Simulation summary

Q: What does r²SCAN give for ordered GaP₀.₅Sb₀.₅ (space group R3̄m)?
A: The volume is 20 Å³/atom.

In experiments on SSr (Fm-3m), the smallest direct gap is 4.83 eV (NaCl structure, 2 K, at X).
Q: What does GW (G₀W₀@PBE) give for NaCl-type SSr?
A: The calculated smallest direct gap is 4.564 eV.

Q: What does LDA give for cubic Cl₂Sr (remark: without LO-TO splitting)?
A: The highest zone-center phonon frequency is 196 cm-1.

Task: estimate the r²SCAN result for GeMgN₂ (space group P3m1).
Answer: volume 12 Å³/atom

Q: What does r2SCAN+D3(BJ) give for AlGaInP₃ (space group P3m1) (+2.4% [0001] uniaxial strain)?
A: The hole mass (harmonic mean over directions) is 0.277 m_e, the energy relative to the unstrained cell is 5.719 meV/atom and the uniaxial stress, positive in tension is 3.571 GPa.

Task: estimate the PBE result for CdZnTe2 (space group R3m).
Answer: calculated band gap 0.8 eV

Task: estimate the PBEsol result for CuMo₂Pt (space group P4mm).
Answer: formation energy 0.0 eV/atom

Task: estimate the PBEsol result for AlAs (+1.6% biaxial strain in (111), no Poisson relaxation).
Answer: mean distance to the nearest neighbour 2.476 Å, shortest distance from As to its first shell of neighbours 2.476 Å and longest distance from As to its first shell of neighbours 2.492 Å

Task: estimate the PET-OMAD-S (machine-learned potential) result for AlBe₂Rh₃ (space group P3̄m1).
Answer: formation energy -0.8 eV/atom

Task: estimate the r²SCAN result for NiAs-type ILa.
Answer: elastic constant C13 29.07 GPa, elastic constant C33 76.22 GPa, elastic constant C44 43.96 GPa, Poisson's ratio (Hill average) 0.212, longitudinal speed of sound in a polycrystal 3.619 km/s and transverse speed of sound in a polycrystal 2.187 km/s

Q: What does PBEsol give for AlB2-type B₂Hf (shear strain of +4.5% between the [11̄00] and [112̄0] directions)?
A: The density of states within about 0.2 eV of the Fermi level is 0.096 states/eV per atom, the Drude plasma energy (mean over directions) is 4.608 eV, the resistivity times mean free path, ρλ (mean over directions) is 22.46 10⁻¹⁶ Ω m², the energy relative to the unstrained cell is 16.92 meV/atom and the shear stress is 12.45 GPa.

Q: What does PBE give for zinc-blende GaSb (space group F-43m) (-1% biaxial strain in the (001) plane)?
A: The energy relative to the unstrained cell is 1.439 meV/atom and the mean in-plane stress, positive in tension is -0.793 GPa.

In the lab, AlCV2 (P63/mmc) shows a resistivity of 25 μΩ cm (211 MAX phase, 300 K).
Q: What does r²SCAN give for AlCV₂ MAX phase (space group P6₃/mmc)?
A: The phonon-limited resistivity at 300 K is 19 μΩ cm.

Q: What does r²SCAN give for B₆P (space group R3̄m)?
A: The volume is 9 Å³/atom.

In the lab, O2Ru (P42/mnm) shows a formation enthalpy of -72.8 kcal/mol (298 K).
Q: What does MACE-MPA-0 (machine-learned potential) give for rutile O₂Ru?
A: The formation energy is -1.2 eV/atom.

Task: estimate the HSE06@PBE result for As₂SrZn₂ (space group P3̄m1).
Answer: calculated smallest direct gap 1.095 eV